{"formula": "α-beryllium oxide", "case": "N at an interstitial site, in the q = -1 charge state", "xc": "DFT (r2SCAN)", "distance from N to O (the nearest O) [Å]": 1.41, "stretching force constant between N and O (the nearest O) [eV/Å²]": 34.1, "distance from N to Be (the 2 nearest Be) [Å]": 1.56, "stretching force constant between N and Be (the 2 nearest Be) [eV/Å²]": 16.5, "distance from N to Be (the 3rd nearest Be) [Å]": 1.67, "stretching force constant between N and Be (the 3rd nearest Be) [eV/Å²]": 8.0}